First-principles data

beta-K2SO4-type rubidium tetrabromozincate by r2SCAN+rVV10 (remark: has imaginary modes) => largest imaginary phonon frequency -11 cm^-1, phonon cut-off frequency ν$_{max}$ 244 cm^-1, highest LO phonon frequency at Γ 244 cm^-1
Hf$_{2}$SrF$_{11}$ in Ibam by r2SCAN meta-GGA (remark: has imaginary modes) => largest imaginary phonon frequency -63 cm^-1
SnBiCsCl$_{6}$ in P312 by r2SCAN+rVV10 (remark: has imaginary modes) => largest imaginary phonon frequency -48 cm^-1, phonon cut-off frequency ν$_{max}$ 248 cm^-1
Sr3AsN in Pm-3m by r2SCAN+rVV10 (remark: has imaginary modes) => largest imaginary phonon frequency -49 cm^-1, phonon cut-off frequency ν$_{max}$ 455 cm^-1, highest LO phonon frequency at Γ 391 cm^-1